ordered InSb0.75As0.25 (P-43m, No. 215), Si replacing As, 1 out of 4 by GGA-PBE → length of lattice vector a 6.517 Å, mean distance between the dopant and its 4 nearest neighbours 2.639 Å, relative change in volume per atom -0.532 %
LiTaO3 (Cmcm, No. 63) by GGA-PBEsol → length of lattice vector a 6.589 Å, lattice parameter b 7.527 Å, unit cell dimension c 5.635 Å, crystal density 5.606 g/cm^3, average distance from each atom to its closest neighbor 1.903 Å, shortest interatomic contact 1.795 Å; vs expt.: LiTaO3 (R3c): density 7450 kg/m³ (single crystal, trigonal 3m)
ordered Sn0.25Ge0.25Si0.5O2 (C2, No. 5) by GGA-PBEsol → length of lattice vector a 7.136 Å, lattice parameter b 7.121 Å, unit cell dimension c 7.248 Å
Pt4GeSi3 (Pm), Co substituting for Pt (site 3 of 4), 1 in 16 by GGA-PBEsol → length of lattice vector a 5.584 Å, lattice parameter b 3.602 Å, unit cell dimension c 5.964 Å, mean distance between the dopant and its 10 nearest neighbours 2.589 Å, relative change in volume per atom -1.477 %
ordered Hf0.5Ti0.5S0.5Se1.5 (P3m1, No. 156), As replacing Se (site 3 of 3), 1 out of 12 by PBE+D3(BJ) → length of lattice vector a 3.572 Å, unit cell dimension c 11.71 Å, mean distance between the dopant and its 3 nearest neighbours 2.555 Å, relative change in volume per atom -0.912 %
GaAl3N4 (Pm), Mg substituting for Al (site 3 of 3), 1 in 12 by GGA-PBEsol → length of lattice vector a 5.042 Å, lattice parameter b 3.145 Å, unit cell dimension c 5.465 Å, mean distance between the dopant and its 4 nearest neighbours 2.044 Å, relative change in volume per atom 1.371 %
Al2InGaO6 (P-3m1) by LDA → length of lattice vector a 3.139 Å, unit cell dimension c 11.73 Å, crystal density 5.549 g/cm^3, average distance from each atom to its closest neighbor 1.900 Å, shortest interatomic contact 1.812 Å
ordered Hf0.5Zr0.5W0.5Mo1.5 (R3m, No. 160), Fe replacing Mo, 1 out of 12 by GGA-PBEsol → length of lattice vector a 5.285 Å, unit cell dimension c 13.03 Å, mean distance between the dopant and its 6 nearest neighbours 2.599 Å, relative change in volume per atom -1.355 %